DFT results

We ran GGA-PBEsol on a neutral Co-on-Pt antisite (Co_Pt) in delafossite PtCoO₂ (relative to the pure elements, supercell of 28 atoms) and found that its formation energy is 0.32 eV.
When a neutral Te vacancy (V_Te) (site 2 of 2) in Ge₂STe [Cm] (relative to the pure elements, supercell of 32 atoms) is calculated with GGA-PBE (remark: doubtful: it includes the strain energy of another functional's geometry), the formation energy is 1.19 eV.